Computed values

Q: What does HSE06 hybrid DFT give for the (110) face of tetragonal Ca₅Mg (space group P4/mmm, no. 123) (slab thickness = 11.1 Å) (remark: doubtful: it includes the strain energy of another functional's geometry)?
A: The surface energy is 0.49 J/m2.

Q: What does r2SCAN meta-GGA give for phosphorus-site germanium (next to 4 N) in orthorhombic N₆OP₄ (space group Pnnm, no. 58) (1 in every 16 substituted)?
A: The lattice parameter a is 6.199 angstrom, the unit cell dimension b is 6.865 angstrom, the c is 6.880 angstrom, the average of the 4 shortest interatomic distances from the doping site is 1.790 angstrom and the relative change in volume per atom is 2.057 %.

Q: What does DFT (PBEsol) give for monoclinic Cu₄Ni₃ (space group C2/m, no. 12)?
A: The volume is 11.1 Å3/atom.

Q: What does r2SCAN meta-GGA give for a (001) film of Ca4PtAu (about 11 Å thick (on the ordered crystal's own axes))?
A: The workfunction is 2.94 eV.

Task: estimate the DFT-LDA result for the (001) face of orthorhombic BBaPd₄ (space group Pnma, no. 62) (slab thickness = 17.9 Å) (remark: doubtful: it includes the strain energy of another functional's geometry).
Answer: surface energy 1.20 J/m2

Q: What does HSE06 hybrid DFT give for a neutral lead vacancy defect (site 2 of 3) in triclinic Pb₅S₇Sn₂ (space group P1̄, no. 2) (vs. pure elements, 28 atoms/cell) (remark: doubtful: it includes the strain energy of another functional's geometry)?
A: The energy of formation is 1.36 eV.

Q: What does vdW-DF-cx give for tin-site indium in hexagonal Ir₂NiSc₃Sn₃ (space group P6̄2m, no. 189) (doped with 11.1% indium)?
A: The N(E) within ~0.4 eV of EF is 0.401 states/eV per atom.

Q: What does PET-OMat-S+D3(BJ) (machine-learned potential) give for tetragonal CaCu₂GeS₄ (space group I4̄2m, no. 121)?
A: The stiffness matrix element C44 is 20.79 GPa, the Poisson's ratio from the Hill-averaged bulk and shear moduli is 0.384, the longitudinal acoustic velocity (polycrystalline average) is 4.538 km s⁻¹, the polycrystalline shear wave velocity is 1.970 km s⁻¹ and the elastic-constant Debye temperature TD is 245.4 K.

Task: estimate the DFT (PBEsol) result for the (100) face of monoclinic GeSi₃TiZr (space group C2, no. 5) (slab thickness = 6.5 Å).
Answer: surface energy 1.82 J/m2

Task: estimate the r2SCAN meta-GGA result for a neutral Ge vacancy in Ti5GeSi2 (space group Ama2) (32-atom cell).
Answer: N(E) within ~0.4 eV of EF 0.757 states/eV per atom

Q: What does r²SCAN+SOC give for the (112̄0) face of trigonal CHfNNb (space group P3m1, no. 156) (slab thickness = 6.2 Å)?
A: The N(E) within ~0.2 eV of EF is 0.528 states/eV per atom.

Task: estimate the HSE06 hybrid DFT result for trigonal IrO₆PtRa (space group P312, no. 149).
Answer: theoretical band gap 0.99 eV

Q: What does r2SCAN meta-GGA give for zinc-site aluminum in hexagonal BMg₂N₃Zn (space group P6₃/mmc, no. 194) (1 in every 6 substituted)?
A: The lattice parameter a is 3.456 angstrom, the c is 16.38 angstrom, the average of the 3 shortest interatomic distances from the doping site is 1.872 angstrom and the relative change in volume per atom is 0.044 %.

Q: What does HISS give for a sheet of Sc2Se3?
A: The theoretical width of the largest electronic gap close to EF is 2.809 eV and the theoretical gap between the highest occupied and lowest unoccupied levels is 2.809 eV.

Q: What does DFT (PBEsol) give for a neutral titanium vacancy defect (next to 4 S and 2 Se) in a sheet of Hf₃S₄Se₆Ti₂ (calculated in a cell of 30 atoms) (remark: doubtful: the cell, or its vacuum, may be too small for this result)?
A: The theoretical width of the largest electronic gap close to EF is 0.209 eV.

Task: estimate the HSE06+D3 result for orthorhombic BaO₂Pb (space group Pmc2₁, no. 26).
Answer: average distance from Ba to its 4 nearest neighbors 2.693 angstrom

Task: estimate the SG4 result for trigonal Ge₅Si₈Sn₃ (space group P3m1, no. 156).
Answer: theoretical gap between the highest occupied and lowest unoccupied levels 0.000 eV

Q: What does DFT (PBEsol) give for rhodium-site sodium in tetragonal RhTi₂ (space group I4/mmm, no. 139) (1 in every 9 substituted)?
A: The N(E) within ~0.4 eV of EF is 0.685 states/eV per atom.

Task: estimate the TASK result for triclinic AuB₂CuS₄ (space group P1, no. 1).
Answer: theoretical band gap 1.39 eV

Task: estimate the HSE06 hybrid DFT result for the (112̄0) face of trigonal Au₂CuNi₃Sn₆ (space group P3̄1m, no. 162) (slab thickness = 10.6 Å) (remark: doubtful: it includes the strain energy of another functional's geometry).
Answer: surface energy 0.99 J/m2

Task: estimate the DSH result for monoclinic GeInS₄Y (space group P2₁, no. 4).
Answer: theoretical width of the largest electronic gap close to EF 2.854 eV and theoretical gap between the highest occupied and lowest unoccupied levels 2.854 eV

Q: What does r2SCAN meta-GGA give for Zn substituting for Li (site 2 of 2) in Li6CoO4 (space group P42/nmc) (1 in 24)?
A: The cell spin magnetic moment is 11 μ_B and the largest atomic spin magnetic moment is 2.469 μ_B.

Q: What does r2SCAN meta-GGA give for monoclinic Ag₂Se₄Tl₂U (space group C2/m, no. 12)?
A: The N(E) within ~0.2 eV of EF is 0.203 states/eV per atom, the spin polarisation near the Fermi level is 99.97 % and the largest atomic spin magnetic moment is 2.160 μ_B.

Q: What does SG4 give for Co2HfSi2 (space group I4/mmm)?
A: The N(E) within ~0.4 eV of EF is 0.544 states/eV per atom.

Task: estimate the DFT (PBEsol) result for a neutral germanium-on-lithium antisite defect in tetragonal GeLi₂PbSe₄ (space group I4̄2m, no. 121) (vs. pure elements, 32 atoms/cell).
Answer: energy of formation 2.92 eV

Task: estimate the r²SCAN+SOC result for the (111) face of cubic La₃Sb (space group Pm3̄m, no. 221) (slab thickness = 8.5 Å).
Answer: workfunction 2.85 eV

Task: estimate the DFT (PBEsol) result for the (112̄0) face of rhombohedral AgCo₃Cu₃ (space group R3m, no. 160) (slab thickness = 6.4 Å).
Answer: surface energy 1.89 J/m2

Q: What does HSEsol give for monoclinic Al₅Co₂Ti₄ (space group P2/m, no. 10)?
A: The volume is 14.8 Å3/atom.

Q: What does SG4 give for Sr3TaN3 (space group Cmcm) (remark: doubtful)?
A: The directional harmonic mean hole mass ⟨1/mh*⟩⁻¹ is 1.289 m₀.

Q: What does vdW-DF-C09 give for monoclinic BiCl₆Y (space group C2, no. 5)?
A: The theoretical width of the largest electronic gap close to EF is 4.043 eV and the theoretical gap between the highest occupied and lowest unoccupied levels is 4.043 eV.

Task: estimate the HSE06 hybrid DFT result for molybdenum-site tin in layered hexagonal MgMoN₂ (1 in every 8 substituted).
Answer: theoretical width of the largest electronic gap close to EF 0.435 eV and theoretical gap between the highest occupied and lowest unoccupied levels 0.000 eV

Q: What does PET-OMat-S (machine-learned potential) give for indium-site mercury (site 2 of 2) in orthorhombic AlAs₂In₃Sb₂ (space group Amm2, no. 38) (1 in every 12 substituted)?
A: The energy of substitution is 0.79 eV.